Si$_{3}$GeCSn (space group P1, triclinic) by r²SCAN (remark: doubtful: it includes the strain energy of another functional's geometry) → ΔE$_{mix}$ vs. Cm Si$_{3}$Ge$_{2}$Sn and Cm Si$_{3}$C$_{2}$Sn -13.17 meV atom⁻¹